pseudomorphic Ni overlayer on V(110) | GGA-PBEsol (remark: the same calculation in r2SCAN+rVV10 missed its lab check on wetting) | film growth energy per atom for ML 1 with unstrained bulk metal as the reference (negative sign = wetting) -0.43 eV | differential formation energy per atom of monolayer 2 (reference: unstrained bulk metal) 0.35 eV | differential formation energy per atom of monolayer 3 (reference: unstrained bulk metal) 0.19 eV | change in surface energy on adding the first monolayer, relative to the bulk metal -1.12 J/m² | adsorption energy per atom of the first monolayer, free-atom reference (positive = exothermic) 5.89 eV | burial energy per atom of the first monolayer, below the substrate's top layer 0.43 eV
pseudomorphic Au on bare ZrN(100) | r²SCAN+rVV10 (remark: this method missed its lab check on wetting) | film growth energy per atom for ML 1 with unstrained bulk metal as the reference (negative sign = wetting) 0.35 eV | differential formation energy per atom of monolayer 2 (reference: unstrained bulk metal) 0.34 eV | differential formation energy per atom of monolayer 3 (reference: unstrained bulk metal) -0.03 eV | change in surface energy on adding the first monolayer, relative to the bulk metal 0.53 J/m² | adsorption energy per atom of the first monolayer, free-atom reference (positive = exothermic) 3.47 eV
pseudomorphic Zr on bare TiN(100) | r²SCAN+rVV10 (remark: this method missed its lab check on wetting) | film growth energy per atom for ML 1 with unstrained bulk metal as the reference (negative sign = wetting) -0.07 eV | differential formation energy per atom of monolayer 2 (reference: unstrained bulk metal) 0.12 eV | differential formation energy per atom of monolayer 3 (reference: unstrained bulk metal) 0.02 eV | change in surface energy on adding the first monolayer, relative to the bulk metal -0.13 J/m² | adsorption energy per atom of the first monolayer, free-atom reference (positive = exothermic) 6.03 eV
pseudomorphic Fe overlayer on Au(111) | rev-vdW-DF2 (remark: the same calculation in r2SCAN+rVV10 missed its lab check on wetting) | film growth energy per atom for ML 1 with unstrained bulk metal as the reference (negative sign = wetting) 1.17 eV | differential formation energy per atom of monolayer 2 (reference: unstrained bulk metal) 0.04 eV | differential formation energy per atom of monolayer 3 (reference: unstrained bulk metal) 0.54 eV | change in surface energy on adding the first monolayer, relative to the bulk metal 2.52 J/m² | adsorption energy per atom of the first monolayer, free-atom reference (positive = exothermic) 3.87 eV | burial energy per atom of the first monolayer, below the substrate's top layer -0.69 eV